Computed values

Hf4NbC4 (I4/m) by r2SCAN -> bulk modulus 213 GPa
PrNdSb4 (C2/m) by rev-vdW-DF2 (remark: 4f moments left out) -> net moment 0.00 μB per atom
orthorhombic GaBiTe (Pnma, no. 62) by r²SCAN+rVV10 -> density 7.20 g/cm³, energy above competing phases 24 meV/atom, cohesive energy 2.95 eV/atom
orthorhombic InBiS3 (Pnma, no. 62), temperature: 600, bands: hse06, carriers: electrons, doping: 19 by r²SCAN's bands fitted to HSE06's (with spin-orbit coupling) -> band gap of the bands used, in HSE06 with spin-orbit coupling 1.83 eV
rhombohedral Ca2AsBr (R-3m, no. 166) by Boltzmann equation in r²SCAN+rVV10 -> share of the lattice thermal conductivity that is tunnelling between modes at 300 K by the Boltzmann equation in r2SCAN 4.87 %, ratio of the best direction's lattice thermal conductivity to the worst's at 300 K by the Boltzmann equation in r2SCAN 1.47, lattice thermal conductivity in its worst direction at 300 K by the Boltzmann equation in r2SCAN 1.58 W/(m K), mean width of the phonons, as a share of their frequency, at 300 K by the Boltzmann equation in r2SCAN 2.77 %, mean lattice thermal conductivity at 300 K by the Boltzmann equation in r2SCAN 2.07 W/(m K)
rhombohedral LiSbTeO6 (R3, no. 146) by r2SCAN -> density 5.92 g/cm³, energy above competing phases 20 meV/atom, cohesive energy 4.02 eV/atom
tetragonal Cd4MgS5 (I-4, no. 82) by r²SCAN with independent particles and G0W0's gap, at 589 nm -> birefringence at 589 nm, if that lies below the direct gap 0.001, refractive index at 589 nm, if that lies below the direct gap 2.28
tetragonal Ti2ZrHfP2 (I4mm, no. 107) by r2SCAN -> width of the hyperbolic range of photon energy 0.00 eV, chroma C* 3, lightness L* 77.3, redness a* 2, yellowness b* 3, least plasma energy over polarisations 2.12 eV
Zn2Si2SbAs3 (C2) by r2SCAN -> lattice thermal conductivity along a at 300 K by the Boltzmann equation in r2SCAN 16.49 W/(m K), lattice thermal conductivity along b at 300 K by the Boltzmann equation in r2SCAN 15.78 W/(m K), lattice thermal conductivity along c at 300 K by the Boltzmann equation in r2SCAN 17.44 W/(m K), free path beyond which half of the heat is carried at 300 K by the Boltzmann equation in r2SCAN 224.7 nm, mean lattice thermal conductivity with one isotope of each element at 300 K by the Boltzmann equation in r2SCAN 17.11 W/(m K), share of the heat-carrying phonons' scattering that is by four-phonon collisions at 300 K by the Boltzmann equation in r2SCAN 9.5 %
ZnAlPS (Pmm2) by r²SCAN+rVV10 -> net moment 0.00 μB per atom
monoclinic ZnCu2SiSe2S2 (C2, no. 5), wavelength: 470, thickness: 400, diameter: 20, bias: 0.8, gap: HSE06, bands: semilocal by HSE06, with r²SCAN's spin-orbit correction -> calculated band gap in the photodiode 2.41 eV
tetragonal AlMg2CuSe4 (I-4, no. 82), carriers: electrons by PBEsol, with the gap widened to HSE06's -> electronic permittivity with the gap widened to HSE06's 5.1, static permittivity with the gap widened to HSE06's 7.3